First-principles data

PbSiP₂ (No. 160) | rev-vdW-DF2 | calculated band gap 0.2 eV